At the r2SCAN ΔSCF on HSE06 geometries level, a Ga atom (bonded to 4 P at 2.36 Å; 2.7 Å into the GaP from the interface) in a stack of pseudomorphic GaP layer on the Si(001) substrate (remark: atoms' shifts narrowly missed their lab check; one small model of the interface) shows a core-level Ga 2p binding-energy shift (relative to the mean line inside the GaP) of -0.02 eV.
At the ωB97M-V//ωB97X-D3(BJ) level, the gas-phase dissociation W(NtBu)2(NMe2)⁻ → W(NtBu)(NMe2) + NtBu⁻ (remark: not checked against measurements; a ground state's spin is unsure) shows a dissociation energy at 0 K of 6.77 eV.
At the transition-state theory on optB88-vdW//r2SCAN+rVV10 level, the reaction OH* + APTES → C9H22NO3Si* + H2O (APTES = (3-aminopropyl)triethoxysilane) on amorphous SiO2 with 4.1 OH per nm² (1.45 nm² cell, gas at 10 Pa) (remark: r2SCAN+rVV10 missed its lab check on sticking probabilities; a lower path may exist; one patch of a glass that a learned potential made; the slab has a lower form; with estimated vibrations) shows a log10 of the rate constant of the reaction from the adsorbed state in s⁻¹ (250 °C) of -2.5.
At the scalar-relativistic r2SCAN level, a pair of neutral O and Ca atoms in vacuum (state: lowest found, ratio: interaction energy / unscreened nuclear repulsion energy) (remark: not checked against measurements) shows a screening function (0.1 Å apart) of 0.508, a screening function (0.125 Å apart) of 0.446, a screening function (0.15 Å apart) of 0.394, a screening function (0.2 Å apart) of 0.308, a screening function (0.25 Å apart) of 0.242 and a screening function (0.3 Å apart) of 0.192.
According to RPBE ΔSCF on r2SCAN+rVV10 geometries, a surface Ru atom (bonded to H and 9 Ru, and to Si of the adsorbate; 0.1 Å above the adsorbate-free surface's top heavy atom; one of 2 alike) beside reacted SiH2(NEt2)2 (split into C8H20N2Si (on Ru) and 2 × H (on Ru)) on bare (0001)-oriented ruthenium surface (adsorbate coverage of 0.63 per nm²) (remark: its lab check passed, but had no case like this; other products may be lower) has a core-level Ru 3d5/2 binding energy (from the Fermi level, calibrated to one measured line) of 279.62 eV and a core-level Ru 3d5/2 binding-energy shift (relative to the substrate's own line) of -0.37 eV.
According to HSE06 + one-dimensional multiphonon theory, Se on O's site in α-Al2O3 (R-3c) (net spin 1 μB at charge +3 and 0 μB at charge +2, in a metastable form at charge +3 and +2) (remark: one charge is never the lowest (negative U); one vibration describes it poorly; the repulsion is overstated; depends on where the coupling is taken; such values missed their lab check badly, and real capture can be far faster) has a direct multiphonon capture cross-section at 300 K (hole capture at charge +2) of 1.9e-20 cm², a direct multiphonon capture cross-section at 150 K (hole capture at charge +2) of 4.5e-22 cm², a direct multiphonon capture cross-section at 450 K (hole capture at charge +2) of 1.2e-19 cm², a direct multiphonon capture coefficient at 300 K (hole capture at charge +2) of 1.5e-13 cm³/s and an activation energy of the capture cross-section near 300 K (hole capture at charge +2) of 0.12 eV.
According to HISS, the N(Si) defect in beta-trisilicon tetranitride (P6₃/m, #176) (μ_tot(q = +2) = 1 μB, μ_tot(q = +1) = 0 μB) (remark: a lower electronic state was found; one vibration describes it poorly; such values missed their lab check) has an effective phonon energy (charge +2, along the +2/+1 configuration coordinate) of 49 meV, a Huang Rhys factor (charge +1, from the geometry of charge +2) of 21 and an effective phonon energy (charge +1, along the +2/+1 configuration coordinate) of 69 meV.
According to rev-vdW-DF2, the SiCl₄ adsorption complex on clean Pd(111) (coverage 0.95 per nm², reacted: split into SiCl3 (on Pd) and Cl (on Pd), 1 Si-Cl bond opened) (remark: the same calculation in r2SCAN+rVV10 missed its lab check; other products may be lower) has a reactive adsorption energy from the gas (negative if exothermic) of -1.95 eV.
According to r²SCAN, the (013) twin boundary of monoclinic HfO₂ (remark: a lower structure may exist; may depend on the cell's size) has a shortest Hf-Hf distance of 3.20 Å, a shortest Hf-O distance of 1.94 Å and a shortest O-O distance of 2.46 Å.
At the a collision-limit estimate on ωB97M-V//PBE0-D3(BJ) level, the gas-phase reaction MoF2Cl3 → MoF2Cl2 + Cl (remark: not checked against measurements) shows a log10 of an upper bound on the high-pressure rate constant in s⁻¹ (200 °C) of -5.9, a log10 of an upper bound on the high-pressure rate constant in s⁻¹ (300 °C) of -1.8 and a log10 of an upper bound on the high-pressure rate constant in s⁻¹ (400 °C) of 1.0.
At the LDA level, polar orthorhombic (Pca21) Hf0.5Zr0.5O2 with Sc on 12.5% of the cation sites and compensating vacancies on 3.12% of the O sites ((111) film at 0% biaxial strain, one quasi-random Hf14Zr14Sc4O62 cell, single domain, axis 1 the long one and 3 along the polarization as counted from fluorite) (remark: not checked against measurements; the polar phase is strongly distorted; functionals disagree widely) shows a piezoelectric constant e33 of -0.04 C/m².
At the RPBE//r2SCAN+rVV10 level, the reaction HfCp(NMe2)3 → Hf(C5H5)(NMe2)2* + NMe2* (HfCp(NMe2)3 = (cyclopentadienyl)tris(dimethylamido)hafnium) on W (110), bare (cell footprint 1.13 nm²) (remark: r2SCAN+rVV10 missed its lab check on barriers; crowded by its periodic images; the adsorbed molecule has a nearly broken bond) shows an activation barrier (from the adsorbed state) of 1.16 eV.
At the r²SCAN level, interstitial F in amorphous In-Ga oxide (In:Ga = 3:1) (at a site where it rests at charge -1 as a fluoride ion, with F bonded to In at 2.20 Å, In at 2.24 Å, Fermi level at the conduction band minimum, against ½F2) (remark: a learned potential made the glass; not checked against measurements; one site in one model) shows a formation energy (charge -1) of -3.03 eV.
At the HSE06 level, a dangling bond on a twofold-coordinated N atom (two Si neighbors) close to the SiO₂/Si₃N₄ interface (5.1 Å into the a-Si₃N₄ from interface 1) (remark: one site in one model; shallow levels aren't counted) shows a stable charge with the Fermi level at the VBM of amorphous Si3N4 of 0.00 e and a stable charge with the Fermi level at the CBM of amorphous Si3N4 of -3 e.
According to ωB97M-V//r2SCAN+rVV10, the etch step HCl(g) → Cl (on 1 Ga) + H (on 1 O) (HCl splitting its H-Cl bond, starting over Zn and O) on amorphous InGaZnO4 with 6.9 OH per nm² (1.16 nm² cell) (remark: not checked against measurements; one patch of a glass that a learned potential made; the surface is metastable, as it has a lower form) has a reaction energy (from the separated reactants to the product) of -1.10 eV.
According to r2SCAN + T-matrix and Boltzmann transport, the P(B) defect in c-boron nitride (1 × 10²⁰ cm⁻³ defects in the +1 charge state, 1 unpaired electron each, excluding scattering by free carriers) (remark: this method missed its lab check on dopants that give free carriers; the defect's scattering is probably a little low; leaves out scattering by the defect's spin or reorientation) has a mean phonon-defect scattering rate from the force-constant change alone (3 THz) of 0.046 ns⁻¹, a mean phonon-defect scattering rate from the force-constant change alone (4 THz) of 0.15 ns⁻¹, a mean phonon-defect scattering rate from the force-constant change alone (6 THz) of 0.84 ns⁻¹, a mean phonon-defect scattering rate from the force-constant change alone (8 THz) of 3.1 ns⁻¹, a mean phonon-defect scattering rate from the force-constant change alone (12 THz) of 27 ns⁻¹ and a mean phonon-defect scattering rate from the force-constant change alone (16 THz) of 77 ns⁻¹.
According to scalar-relativistic Hartree-Fock, a pair of neutral P and Fe atoms in vacuum (lowest state found, referenced to the free atoms) (remark: not checked against measurements) has an interaction energy (0.2 Å apart) of 7483.5 eV, an interaction energy (0.25 Å apart) of 4772.0 eV, an interaction energy (0.3 Å apart) of 3119.4 eV, an interaction energy (0.35 Å apart) of 2115.7 eV, an interaction energy (0.4 Å apart) of 1486.6 eV and an interaction energy (0.45 Å apart) of 1070.8 eV.
According to LDA on r2SCAN geometries, the (111) intrinsic stacking fault in aluminium antimonide (AlSb) (F-43m, #216) (3% tensile strain normal to the plane, including the work done against the constant normal stress) (remark: not checked against measurements) has a fault energy of 16.5 mJ/m².
According to r2SCAN+rVV10, Sb-doped monoclinic ZrO₂ (P21/c) with Sb on 18.8% of cation sites and charge-compensating vacancies on 4.69% of O sites (zero stress, one Zr₂₆Sb₆O₆₁ special quasirandom structure (SQS)) has an effective coordination number of Sb of 4.0, a mean bond length of Sb of 2.086 Å, an effective coordination number of Zr of 6.5, a mean bond length of Zr of 2.136 Å, an effective coordination number of O of 3.2 and a mean bond length of O of 2.133 Å.
At the r²SCAN level, wz-AlN:Li,Ti with 4.17% Li and 8.33% Ti as percentages of all cation sites (stress-free, Al₄₂Ti₄Li₂N₄₈ SQS supercell, one configuration, monodomain) (remark: not checked against measurements) shows a piezoelectric constant e33 of 1.58 C/m², a piezoelectric constant e31 of -0.54 C/m², a piezoelectric constant e15 of -0.25 C/m² and a piezoelectric constant e31,f of a clamped film of -1.08 C/m².
According to DD-r2SCAN, Pd on Si's site in zinc-blende SiGe (F-43m) (an ordered alloy, net spin 0 μB at charge 0 and 1 μB at charge -1) (remark: the same atoms are lower as another defect; the spin is unsure; such values missed their lab check) has a vertical emission energy if radiative (electron capture at charge 0) of 0.27 eV, a vertical photoionization energy (electron release from charge -1) of 0.56 eV, a vertical emission energy if radiative (hole capture at charge -1) of 0.54 eV and a vertical photoionization energy (hole release from charge 0) of 0.82 eV.
According to r²SCAN, an O vacancy in amorphous In-Ga-Zn oxide (In:Ga:Zn = 1:1:2) (remark: a learned potential made the glass; not checked against measurements) has a standard deviation over samples of the long-range migration barrier from the deepest site (charge +2) of 0.15 eV.
According to CCSD(T)//PBE0-D3(BJ), the gas-phase reaction Hf(OEt)4 + H2O → Hf(OH)(OEt)3 + EtOH (remark: not checked against measurements) has a reaction enthalpy at 298 K of 13.5 kJ/mol.
At the ωB97M-V/SMD//B3LYP-D4 level, the splitting by F⁻, with water as the solvent, of the Ti–N bond in the Ti(OH)₃-NHTi(OH)₃ cluster used to model the oxidised surface of a nitride of titanium (3 additional explicit H₂O, etchant at 1 mol L⁻¹, path starting with binding of the new group at the metal center) (remark: this method missed its lab check; the metal has fewer neighbors than in many solids, so may react far more easily than its film; the metal may hold too few waters; ωB97M-V's barriers on metals are below measured ones; forms with a further bridge, which can be much lower, were left out) shows a Gibbs energy barrier at 25 °C (largest rise from the reactants or any minimum reached first) of 19.7 kJ/mol and a log10 of the Eyring rate per bond in s⁻¹ (25 °C, 1 mol/L of etchant) of 9.3.